- tetragonal BLa$_{2}$Pd$_{4}$Rh$_{2}$ [No. 123]: r²SCAN occupation n_4d per Pd atom 9.3, centroid of the occupied Pd 4d PDOS (E$_{F}$ = 0) -2.84 eV, occupation n_2p per B atom 2.3, centroid of the occupied B 2p PDOS (E$_{F}$ = 0) -4.26 eV
- beta-PtI2 [P21/c]: r2SCAN+rVV10 occupation n_5d per Pt atom 8.9, centroid of the occupied Pt 5d PDOS (E$_{VBM}$ = 0) -2.22 eV, occupation n_5p per I atom 5.0, centroid of the occupied I 5p PDOS (E$_{VBM}$ = 0) -2.84 eV
- AuCr2Te4 [Fd-3m]: r2SCAN+rVV10 occupation n_5p per Te atom 4.4, centroid of the occupied Te 5p PDOS (E$_{F}$ = 0) -2.88 eV
- cubic MnRh$_{2}$Zr [No. 225]: r²SCAN occupation n_4d per Zr atom 2.9, centroid of the occupied Zr 4d PDOS (E$_{F}$ = 0) -3.33 eV, occupation n_3d per Mn atom 5.4, centroid of the occupied Mn 3d PDOS (E$_{F}$ = 0) -3.36 eV, occupation n_4d per Rh atom 8.4, centroid of the occupied Rh 4d PDOS (E$_{F}$ = 0) -3.15 eV